AlN(0001) with 3/4 ML of F (1 ML = one per top-layer Al atom), surface Al atom (bonded to 3 N and F; 1.8 Å below the adsorbate-free surface's top heavy atom; one of 2 alike) beside reacted HBr (split into Br (on Al) and H (on F)), coverage 1.00 per nm²
functional: PBEsol ΔSCF on r2SCAN+rVV10 geometries
remark: its lab check passed, but had no case like this; the slab has an unscreened polarization field; the slab's own field lowers the top's lines by roughly 0.55 eV against the substrate's; its calibration, in a metal, may not carry over; other products may be lower
Al 2p3/2 BE (vs. E_vac of the adsorbate-free surface, one-point calibration to experiment): 80.79 eV

OH-terminated α-Al2O3(0001) with terminal and bridging OH densities of 5.1 and 5.1 nm⁻², respectively, surface Al atom (bonded to 4 O, and to O of the adsorbate; 1.5 Å below the adsorbate-free surface's top heavy atom) beside intact adsorbed acetylacetone (enol), coverage 0.73 per nm²
functional: r2SCAN ΔSCF on r2SCAN+rVV10 geometries
remark: its calibration, in a metal, may not carry over; a bond of the surface opens
Al 2p3/2 BE (vs. E_vac of the adsorbate-free surface, one-point calibration to experiment): 80.26 eV

bare (111)-oriented aluminum surface, surface Al atom (bonded to 9 Al, and to Ga of the adsorbate; level with the adsorbate-free surface's top heavy atom; one of 3 alike) beside the adsorbed product of the step GaMe3 → GaMe2* + Me*, coverage 0.91 per nm²
functional: RPBE ΔSCF on r2SCAN+rVV10 geometries
remark: its lab check passed, but had no case like this; the product may have lower forms
Al 2p3/2 core-level binding energy (CLBE, Fermi-level reference, aligned to one measured peak): 72.64 eV
ΔEB(Al 2p3/2) relative to the substrate line: 0.00 eV